| formula | symmetry | functional | result |
|---|---|---|---|
| Ga14AgMg | #123 | r2SCAN | n(Ag 4d) per atom summed over filled states 9.7; E_F-referenced center of mass of the occupied Ag 4d partial DOS -5.41 eV; n(Ga 4s) per atom summed over filled states 1.2; E_F-referenced center of mass of the occupied Ga 4s partial DOS -5.34 eV; n(Ga 4p) per atom summed over filled states 1.9; E_F-referenced center of mass of the occupied Ga 4p partial DOS -4.37 eV |
| BaRh2P4O14 | #2 | r2SCAN | n(O 2p) per atom summed over filled states 5.0; DOS-weighted average of E − E_VBM over occupied O 2p states -4.50 eV |
| Al2Ga5 | #127 | r2SCAN | n(Ga 4s) per atom summed over filled states 1.2; E_F-referenced center of mass of the occupied Ga 4s partial DOS -5.57 eV; n(Ga 4p) per atom summed over filled states 1.9; E_F-referenced center of mass of the occupied Ga 4p partial DOS -4.07 eV; n(Al 3p) per atom summed over filled states 1.8; E_F-referenced center of mass of the occupied Al 3p partial DOS -5.44 eV |
| IrNi3Ca2Ge4 | #115 | r2SCAN | n(Ni 3d) per atom summed over filled states 8.9; E_F-referenced center of mass of the occupied Ni 3d partial DOS -2.13 eV; n(Ir 5d) per atom summed over filled states 8.2; E_F-referenced center of mass of the occupied Ir 5d partial DOS -3.28 eV; n(Ge 4s) per atom summed over filled states 1.5; E_F-referenced center of mass of the occupied Ge 4s partial DOS -9.14 eV |
| CoSb3(PO4)6 | P1 | r²SCAN+U | n(P 3p) per atom summed over filled states 1.1; DOS-weighted average of E − E_VBM over occupied P 3p states -5.42 eV; n(O 2p) per atom summed over filled states 5.1; DOS-weighted average of E − E_VBM over occupied O 2p states -3.08 eV |
| La2Ir5AlB2 | P4/mbm | r2SCAN | n(La 5d) per atom summed over filled states 2.3; E_F-referenced center of mass of the occupied La 5d partial DOS -4.05 eV; n(La 4f) per atom summed over filled states 0.3; E_F-referenced center of mass of the occupied La 4f partial DOS -2.87 eV; n(Ir 5d) per atom summed over filled states 7.9; E_F-referenced center of mass of the occupied Ir 5d partial DOS -3.37 eV |
| Al2Rb2Sb3 | #12 | r²SCAN+rVV10 | n(Rb 4p) per atom summed over filled states 6.0; E_F-referenced center of mass of the occupied Rb 4p partial DOS -12.60 eV; n(Al 3p) per atom summed over filled states 1.9; n(Sb 5s) per atom summed over filled states 1.6; E_F-referenced center of mass of the occupied Sb 5s partial DOS -9.57 eV; n(Sb 5p) per atom summed over filled states 3.9 |
| BaGa2SiSe6 | P1 | r²SCAN+rVV10 | n(Se 4p) per atom summed over filled states 4.6; DOS-weighted average of E − E_VBM over occupied Se 4p states -2.09 eV |
| Sn4Ag4Pr3 | #71 | r2SCAN | n(Pr 5d) per atom summed over filled states 2.2; E_F-referenced center of mass of the occupied Pr 5d partial DOS -2.02 eV; n(Ag 4d) per atom summed over filled states 9.8; E_F-referenced center of mass of the occupied Ag 4d partial DOS -5.06 eV; n(Sn 5s) per atom summed over filled states 1.4; E_F-referenced center of mass of the occupied Sn 5s partial DOS -7.57 eV |
| Ir5Cr2Mo | #42 | r2SCAN | n(Mo 4d) per atom summed over filled states 5.2; E_F-referenced center of mass of the occupied Mo 4d partial DOS -3.52 eV; n(Cr 3d) per atom summed over filled states 5.0; E_F-referenced center of mass of the occupied Cr 3d partial DOS -2.50 eV; n(Ir 5d) per atom summed over filled states 7.8; E_F-referenced center of mass of the occupied Ir 5d partial DOS -3.88 eV |
| YGaCl4 | C2/c | r²SCAN+rVV10 | n(Y 4d) per atom summed over filled states 1.6; n(Ga 4s) per atom summed over filled states 1.9; DOS-weighted average of E − E_VBM over occupied Ga 4s states -2.26 eV; n(Ga 4p) per atom summed over filled states 0.8; n(Cl 3p) per atom summed over filled states 5.4; DOS-weighted average of E − E_VBM over occupied Cl 3p states -2.44 eV |
| LiGeTaO5 | #14 | r2SCAN | n(Ge 4s) per atom summed over filled states 0.5; DOS-weighted average of E − E_VBM over occupied Ge 4s states -7.21 eV; n(Ge 4p) per atom summed over filled states 0.9; DOS-weighted average of E − E_VBM over occupied Ge 4p states -4.06 eV; n(Ta 5d) per atom summed over filled states 2.3; DOS-weighted average of E − E_VBM over occupied Ta 5d states -3.63 eV |